Computed values

crystal & symmetry & case & method & remark & result \\
\hline
GaN & - & Cd atom occupying a Ga lattice site adjacent to a Cd atom occupying a Ga lattice site, total spin moment of 1 μB in the -1 charge state and 0 μB in the -2 charge state & HISS & the pair isn't bound at some charges; such values missed their lab check & reorganization energy in charge state -1, from the optimized geometry of charge state -2 0.49 eV; mean number of phonons emitted (Huang–Rhys factor) on relaxing in charge state -1 from the charge -2 geometry 12; ħω_eff, charge state q = -1, along the -1/-2 configuration coordinate 33 meV; reorganization energy in charge state -2, from the optimized geometry of charge state -1 0.56 eV; mean number of phonons emitted (Huang–Rhys factor) on relaxing in charge state -2 from the charge -1 geometry 13; ħω_eff, charge state q = -2, along the -1/-2 configuration coordinate 37 meV \\
4H-SiC & - & Cl atom occupying a C lattice site adjacent to a vanadium atom occupying a Si lattice site, on the quasi-cubic site of C and the quasi-cubic site of Si, net spin 3 μB at charge +1 and 2 μB at charge 0 & DD-r2SCAN & the spin is unsure; such values missed their lab check & reorganization energy in charge state +1, from the optimized geometry of charge state 0 0.52 eV; mean number of phonons emitted (Huang–Rhys factor) on relaxing in charge state +1 from the charge 0 geometry 8.8; ħω_eff, charge state q = +1, along the +1/0 configuration coordinate 53 meV; reorganization energy in charge state 0, from the optimized geometry of charge state +1 0.33 eV; mean number of phonons emitted (Huang–Rhys factor) on relaxing in charge state 0 from the charge +1 geometry 5.4; ħω_eff, charge state q = 0, along the +1/0 configuration coordinate 52 meV \\
anatase TiO$_2$ & I4$_1$/amd, no. 141 & Mg atom occupying a Ti lattice site, total spin moment of 2 μB in the +2 charge state and 1 μB in the +1 charge state & DD-r2SCAN & the same atoms are lower as another defect; from an extrapolated curve; such values missed their lab check & reorganization energy in charge state +2, from the optimized geometry of charge state +1 1.25 eV; mean number of phonons emitted (Huang–Rhys factor) on relaxing in charge state +2 from the charge +1 geometry 27 \\
Si & - & Zn substitutional adjacent to a Zn substitutional, total spin moment of 1 μB in the -1 charge state and 0 μB in the -2 charge state & r²SCAN & depends on the cell's size; such values missed their lab check & reorganization energy in charge state -1, from the optimized geometry of charge state -2 0.02 eV; mean number of phonons emitted (Huang–Rhys factor) on relaxing in charge state -1 from the charge -2 geometry 0.90; ħω_eff, charge state q = -1, along the -1/-2 configuration coordinate 25 meV; reorganization energy in charge state -2, from the optimized geometry of charge state -1 0.03 eV; mean number of phonons emitted (Huang–Rhys factor) on relaxing in charge state -2 from the charge -1 geometry 0.97; ħω_eff, charge state q = -2, along the -1/-2 configuration coordinate 26 meV \\